DFT results

Calculations on Ga1 Rh3 (Pm-3m) with HSE06 yield a density of electronic states g(E) within roughly 0.2 eV on either side of the Fermi level of 0.641 states/eV per atom and an average Fermi velocity of 4.754 10⁵ m/s.

With LDA, we obtain for the (001) surface of VMo4 (C2/m) (8.0 Å film) a density of electronic states g(E) within roughly 0.2 eV on either side of the Fermi level of 0.861 states/eV per atom.